Calculated properties

When a surface O atom (bonded to 3 Hf; 3.2 Å below the adsorbate-free surface's top heavy atom) beside intact adsorbed SiH(NMe2)3 on monoclinic HfO2 (-111) surface after fluorination (18.3 × 10¹⁴ F atoms/cm²) (coverage 0.76 per nm²) is calculated with r²SCAN+rVV10 (remark: the surface is metastable, as it has a lower form; a bond of the surface opens), the smallest bonded O–Hf distance is 2.02 Å and the longest O–Hf bond is 2.11 Å.